Compound  Symmetry  Functional  Result
geversite (PtSb₂)  -  r²SCAN  Pt 5d partial density of states at the Fermi level per eV per Pt atom 0.029; Sb 5s partial density of states at the Fermi level per eV per Sb atom 0.007; Sb 5p partial density of states at the Fermi level per eV per Sb atom 0.041
Ho₂YbSe₄  No. 62  r²SCAN+rVV10  Ho 5d partial density of states at the Fermi level per eV per Ho atom 0.015; Yb 5d partial density of states at the Fermi level per eV per Yb atom 0.011; Yb 4f partial density of states at the Fermi level per eV per Yb atom 2.47; Se 4p partial density of states at the Fermi level per eV per Se atom 0.006
Sc₂TiCu  No. 123  r²SCAN  Sc 3d partial density of states at the Fermi level per eV per Sc atom 0.93; Ti 3d partial density of states at the Fermi level per eV per Ti atom 0.98; Cu 3d partial density of states at the Fermi level per eV per Cu atom 0.16
Li3Au4Al  I4/mmm  r²SCAN  Au 5d partial density of states at the Fermi level per eV per Au atom 0.068; Al 3p partial density of states at the Fermi level per eV per Al atom 0.47
TaRh₃Al₂  No. 123  r²SCAN  Ta 5d partial density of states at the Fermi level per eV per Ta atom 0.74; Rh 4d partial density of states at the Fermi level per eV per Rh atom 0.24; Al 3p partial density of states at the Fermi level per eV per Al atom 0.089
Pd8Cu2Au3  P2/m  r²SCAN  Pd 4d partial density of states at the Fermi level per eV per Pd atom 1.27; Cu 3d partial density of states at the Fermi level per eV per Cu atom 0.63; Au 5d partial density of states at the Fermi level per eV per Au atom 0.26
cubic Laves phase PrPt₂  -  r²SCAN  Pr 5d partial density of states at the Fermi level per eV per Pr atom 0.28; Pt 5d partial density of states at the Fermi level per eV per Pt atom 0.15
Sc6RuIn5  Cmmm  r²SCAN  Sc 3d partial density of states at the Fermi level per eV per Sc atom 0.61; Ru 4d partial density of states at the Fermi level per eV per Ru atom 0.49; In 5s partial density of states at the Fermi level per eV per In atom 0.026; In 5p partial density of states at the Fermi level per eV per In atom 0.13
Er₅Ni₂In₄  No. 55  r²SCAN  Er 5d partial density of states at the Fermi level per eV per Er atom 0.71; Ni 3d partial density of states at the Fermi level per eV per Ni atom 0.28; In 5s partial density of states at the Fermi level per eV per In atom 0.031; In 5p partial density of states at the Fermi level per eV per In atom 0.36
Li₃Mn₂TiSe₆  No. 12  r²SCAN  Mn 3d partial density of states at the Fermi level per eV per Mn atom 0.41; Ti 3d partial density of states at the Fermi level per eV per Ti atom 0.44; Se 4p partial density of states at the Fermi level per eV per Se atom 0.42
Y₃NiRu  No. 59  r²SCAN  Y 4d partial density of states at the Fermi level per eV per Y atom 0.77; Ni 3d partial density of states at the Fermi level per eV per Ni atom 0.43; Ru 4d partial density of states at the Fermi level per eV per Ru atom 0.55
Zr5Co2Rh  I4/mcm  r²SCAN  Zr 4d partial density of states at the Fermi level per eV per Zr atom 1.05; Co 3d partial density of states at the Fermi level per eV per Co atom 0.71; Rh 4d partial density of states at the Fermi level per eV per Rh atom 0.27
NaAgMnTe₃  No. 11  r²SCAN+rVV10  Ag 4d partial density of states at the Fermi level per eV per Ag atom 0.080; Mn 3d partial density of states at the Fermi level per eV per Mn atom 0.21; Te 5s partial density of states at the Fermi level per eV per Te atom 0.009; Te 5p partial density of states at the Fermi level per eV per Te atom 0.51
BaRh₁₂P₆  No. 166  r²SCAN  Ba 5d partial density of states at the Fermi level per eV per Ba atom 0.16; Rh 4d partial density of states at the Fermi level per eV per Rh atom 0.70; P 3p partial density of states at the Fermi level per eV per P atom 0.16
Ca2Pd7ZnP3  I-4m2  r²SCAN  Ca 3d partial density of states at the Fermi level per eV per Ca atom 0.15; Pd 4d partial density of states at the Fermi level per eV per Pd atom 0.28; Zn 3d partial density of states at the Fermi level per eV per Zn atom 0.004; P 3p partial density of states at the Fermi level per eV per P atom 0.44
Ba2CuAu3As4  P-4m2  r²SCAN  Ba 5d partial density of states at the Fermi level per eV per Ba atom 0.21; Cu 3d partial density of states at the Fermi level per eV per Cu atom 0.20; Au 5d partial density of states at the Fermi level per eV per Au atom 0.21; As 4s partial density of states at the Fermi level per eV per As atom 0.028; As 4p partial density of states at the Fermi level per eV per As atom 0.61
SrPdIn₃  No. 62  r²SCAN  Sr 4d partial density of states at the Fermi level per eV per Sr atom 0.40; Pd 4d partial density of states at the Fermi level per eV per Pd atom 0.19; In 5s partial density of states at the Fermi level per eV per In atom 0.053; In 5p partial density of states at the Fermi level per eV per In atom 0.35
Pt₂InSe₃  No. 164  r²SCAN  Pt 5d partial density of states at the Fermi level per eV per Pt atom 0.20; In 5s partial density of states at the Fermi level per eV per In atom 0.11; In 5p partial density of states at the Fermi level per eV per In atom 0.27; Se 4p partial density of states at the Fermi level per eV per Se atom 0.16
MnFe₅Al₆  No. 65  r²SCAN  Mn 3d partial density of states at the Fermi level per eV per Mn atom 0.41; Fe 3d partial density of states at the Fermi level per eV per Fe atom 0.50; Al 3p partial density of states at the Fermi level per eV per Al atom 0.14
BaYPd2P2  P-3m1  r²SCAN  Ba 5d partial density of states at the Fermi level per eV per Ba atom 0.10; Y 4d partial density of states at the Fermi level per eV per Y atom 0.22; Pd 4d partial density of states at the Fermi level per eV per Pd atom 0.20; P 3p partial density of states at the Fermi level per eV per P atom 0.26
Rh₄Zn₃Sn  No. 123  r²SCAN  Rh 4d partial density of states at the Fermi level per eV per Rh atom 0.46; Zn 3d partial density of states at the Fermi level per eV per Zn atom 0.012; Sn 5s partial density of states at the Fermi level per eV per Sn atom 0.031; Sn 5p partial density of states at the Fermi level per eV per Sn atom 0.14
YMg₇Ag₅  No. 44  r²SCAN  Y 4d partial density of states at the Fermi level per eV per Y atom 1.92; Ag 4d partial density of states at the Fermi level per eV per Ag atom 0.041
Sc5Mg2Ir2Au  P4/mbm  r²SCAN  Sc 3d partial density of states at the Fermi level per eV per Sc atom 1.10; Ir 5d partial density of states at the Fermi level per eV per Ir atom 0.29; Au 5d partial density of states at the Fermi level per eV per Au atom 0.10
Ca₃La₃Pd₄  No. 38  r²SCAN  Ca 3d partial density of states at the Fermi level per eV per Ca atom 0.48; La 5d partial density of states at the Fermi level per eV per La atom 1.10; La 4f partial density of states at the Fermi level per eV per La atom 0.11; Pd 4d partial density of states at the Fermi level per eV per Pd atom 0.11
Co2S3  P-31c  r²SCAN  Co 3d partial density of states at the Fermi level per eV per Co atom 0.35; S 3p partial density of states at the Fermi level per eV per S atom 0.26
Sr₂Au₄Zn₃Al  No. 115  r²SCAN  Sr 4d partial density of states at the Fermi level per eV per Sr atom 0.54; Au 5d partial density of states at the Fermi level per eV per Au atom 0.062; Zn 3d partial density of states at the Fermi level per eV per Zn atom 0.006; Al 3p partial density of states at the Fermi level per eV per Al atom 0.72
CaZn₁₀In  No. 47  r²SCAN  Ca 3d partial density of states at the Fermi level per eV per Ca atom 0.63; Zn 3d partial density of states at the Fermi level per eV per Zn atom 0.007; In 5s partial density of states at the Fermi level per eV per In atom 0.13; In 5p partial density of states at the Fermi level per eV per In atom 0.33
SrY₂Sn₂  No. 127  r²SCAN  Y 4d partial density of states at the Fermi level per eV per Y atom 0.73; Sr 4d partial density of states at the Fermi level per eV per Sr atom 0.47; Sn 5s partial density of states at the Fermi level per eV per Sn atom 0.023; Sn 5p partial density of states at the Fermi level per eV per Sn atom 0.33
Ti5CrGa2  P-4m2  r²SCAN  Ti 3d partial density of states at the Fermi level per eV per Ti atom 1.11; Cr 3d partial density of states at the Fermi level per eV per Cr atom 0.59; Ga 4s partial density of states at the Fermi level per eV per Ga atom 0.019; Ga 4p partial density of states at the Fermi level per eV per Ga atom 0.21
KPdBrF2  Cmcm  r²SCAN  Pd 4d partial density of states at the Fermi level per eV per Pd atom 0.63; Br 4p partial density of states at the Fermi level per eV per Br atom 0.35; F 2p partial density of states at the Fermi level per eV per F atom 0.053
Ba₂Au₄ZnSi₃  No. 115  r²SCAN  Ba 5d partial density of states at the Fermi level per eV per Ba atom 0.47; Au 5d partial density of states at the Fermi level per eV per Au atom 0.11; Zn 3d partial density of states at the Fermi level per eV per Zn atom 0.006; Si 3p partial density of states at the Fermi level per eV per Si atom 0.50
LiRh2Be2  P4/mbm  r²SCAN  Rh 4d partial density of states at the Fermi level per eV per Rh atom 0.48